DFT results

compound & symmetry & system & functional & remark & result \\
\hline
Al5 Cu1 Hf1 & P4/mmm & neutral copper-on-hafnium antisite, supercell of 28 atoms & r2SCAN & - & avg. 1NN radial relaxation around the defect (+ outward, − inward) -0.092 Å; maximum host-atom displacement Δr$_{max}$ 0.117 Å \\
(110)-oriented ordered In$_{0.5}$Ga$_{0.5}$Bi surface & C2/m & t$_{film}$ = 8.5 Å & HSE12s & - & vacuum work function 4.09 eV \\
(001)-oriented trirutile-type MgBi$_{2}$O$_{6}$ surface & - & t$_{film}$ = 14.7 Å & LAK & - & VBM depth below vacuum 6.95 eV \\
MgCdHgS3 & P3m1 & - & HSE06 & - & calculated max. energy gap near E$_{F}$ 1.697 eV; calculated energy separation between the highest filled and lowest empty states 1.697 eV \\
Al1 B2 Ca1 Ga1 O7 & R3c & - & HSE06 & - & calculated E$_{g}$ 6.22 eV \\
Co1 O6 Sr2 Te1 & P2$_{1}$/c & antimony-on-cobalt substitution, substitution level 1/4 & PBEsol+DMFT & - & maximum long-time d-shell magnetic moment in the paramagnetic phase 2.859 μB; largest instantaneous d-shell magnetic moment 2.889 μB \\
V3Cr4 & R3m & (11-20) surface, 8.1 Å film & SevenNet-l3i5 (machine-learned potential) & - & surface energy 2.98 J m⁻² \\
ordered Sn$_{0.375}$Ge$_{0.625}$ & Pmm2 & neutral missing germanium atom (site 3 of 3), supercell of 32 atoms & HSE06 & - & density of electronic states g(E) within roughly 0.4 eV on either side of the Fermi level 0.170 states/eV per atom \\
HfRh4Zn2Si & P4/mmm & Ge substituting for Si, 1 in 4 & r2SCAN & - & unit-cell parameter a 4.187 Å; c-axis length 6.387 Å; avg. dopant–NN distance (8 neighbors) 2.580 Å; relative change in volume per atom 0.565 % \\
Pb3 Se4 Sn2 Te1 & Cm & neutral lead-on-tin antisite (next to 6 Se), supercell of 30 atoms & r2SCAN & - & avg. 1NN radial relaxation around the defect (+ outward, − inward) 0.041 Å; maximum host-atom displacement Δr$_{max}$ 0.100 Å \\
Hf3 Se4 Te2 & C2/m & two-dimensional (2D) nanosheet, 1-layer & optB88-vdW & - & electron affinity χ 4.99 eV \\
(11$\bar{2}$0)-oriented C4 Hf2 Si1 Ti1 surface & P3m1 & t$_{film}$ = 6.8 Å & vdW-DF3-opt1 & doubtful: it includes the strain energy of another functional's geometry & surface energy 1.83 J m⁻² \\
(010)-oriented C2 Sc2 V1 surface & C2/c & t$_{film}$ = 9.7 Å & PBEsol & - & surface energy 2.22 J m⁻² \\
Ga5 In1 S2 Te4 & Cm & two-dimensional (2D) nanosheet, 2 ML & r²SCAN+D3(BJ) & - & hole conductivity effective mass (directional harmonic mean) 1.677 m_0 \\
(001)-oriented Cu2 Y3 Zn4 surface & C2/m & t$_{film}$ = 7.6 Å & r2SCAN & - & vacuum work function 3.67 eV \\
Ag12In6Sn & R-3 & neutral In-on-Ag antisite (10-fold site), 38-atom cell, from the pure elements & MACE-MPA-0 (machine-learned potential) & - & formation enthalpy 0.08 eV \\